HISS run on a Si dangling bond (backed by three O) with added H near the interface of SiO2 on Si(001) (model 3), 3.6 Å into the amorphous SiO2 from interface 2 (remark: one site in one model; shallow levels aren't counted; a lower structure may be missing) finished: stable charge state throughout the Si band gap = 0.00 e